Q: What does optB88-vdW give for the V(Ti)^× defect (next to 3 C and 2 N) in monoclinic Ti8C3N4 (space group C2/m) (30-atom host supercell, chemical potentials taken from the elemental phases) (remark: doubtful: it includes the strain energy of another functional's geometry)?
A: The formation energy E_f is 5.33 eV.

Q: What does r²SCAN+D3(BJ)-ATM give for the V(In)^× defect (next to 2 As and 2 P) in monoclinic In2Ga4PAs5 (space group Cm) (36-atom host supercell, chemical potentials taken from the elemental phases)?
A: The formation energy E_f is 4.09 eV.

Q: What does r²SCAN+SOC give for a neutral Mo-on-Pt antisite in NbMo2Pt (space group P42/mmc) (32-atom cell, from the pure elements)?
A: The formation energy E_f is 0.81 eV.

Q: What does r²SCAN+SOC give for the Pt(La)^× defect (site 2 of 4) in triclinic La8Ru3Pt2 (space group P-1) (26-atom host supercell, chemical potentials taken from the elemental phases) (remark: doubtful: it includes the strain energy of another functional's geometry)?
A: The formation energy E_f is 0.65 eV.

Task: estimate the DFT-HSE06 result for the V(Zr)^× defect in cubic MgZrAuAg (space group F-43m) (32-atom host supercell, chemical potentials taken from the elemental phases) (remark: doubtful: it includes the strain energy of another functional's geometry).
Answer: formation energy E_f 1.62 eV

Q: What does DFT-r2SCAN give for the V(N)^× defect (next to 6 Ta) in hexagonal Ta2MoN3 (space group P-6m2) (24-atom host supercell, chemical potentials taken from the elemental phases)?
A: The formation energy E_f is 4.49 eV.

Task: estimate the DFT-r2SCAN result for the Nb(Sn)^× defect (4-fold site) in tetragonal Nb4Pt5Sn5 (space group I-4) (28-atom host supercell, chemical potentials taken from the elemental phases).
Answer: formation energy E_f 2.90 eV

Task: estimate the DFT-HSE06 result for the In(Ga)^× defect (next to 1 P and 3 Sb) in trigonal In2Ga2PSb3 (space group P3m1) (32-atom host supercell, chemical potentials taken from the elemental phases) (remark: doubtful: it includes the strain energy of another functional's geometry).
Answer: formation energy E_f 0.22 eV

Q: What does DFT-PBEsol give for the V(Pd)^× defect in trigonal Y3PtPd2In3 (space group P31m) (27-atom host supercell, chemical potentials taken from the elemental phases)?
A: The formation energy E_f is 2.25 eV.

Q: What does MACE-MPA-0 (machine-learned potential) give for the Ba(Sr)^× defect in cubic Ba2SrCa (space group F-43m) (32-atom host supercell, chemical potentials taken from the elemental phases)?
A: The formation energy E_f is 0.01 eV.

Task: estimate the DFT-HSE06 result for a neutral N vacancy (site 2 of 4) in Sc5In3N8 (space group Fmm2) (32-atom cell, from the pure elements) (remark: doubtful: it includes the strain energy of another functional's geometry).
Answer: formation energy E_f 3.42 eV

Q: What does DFT-r2SCAN give for a neutral Br-on-Cl antisite in Cs4Cl3Br (space group Pm-3m) (32-atom cell, from the pure elements)?
A: The formation energy E_f is 0.26 eV.